crystal  space group  case  functional  remark  equilibrium activation enthalpy of vacancy-assisted diffusion, with its most stable site as the zero of energy [eV]
Rh  Fm-3m, cubic  Bi solute  r2SCAN meta-GGA  this method missed its lab check on differences between solutes  3.20
Ag  Fm-3m, cubic  Be solute  RPBE on r²SCAN geometries  the same calculation in r2SCAN missed its lab check on differences between solutes  0.87
Zr  P6_3/mmc, hexagonal  K solute  PBEsol on r²SCAN geometries  the same calculation in r2SCAN missed its lab check on differences between solutes  2.52
Re  P63/mmc  dissolved Li  RPBE on r²SCAN geometries  the same calculation in r2SCAN missed its lab check on differences between solutes  4.59